Simulation summary

r²SCAN+SOC predicts that monoclinic Ag4Au2TaNbSe7S in Pm has an Ag4Au2TaNbS8–Ag4Au2TaNbSe8 mixing energy (P-4m2 endmembers as reference) of -2.247 meV per atom.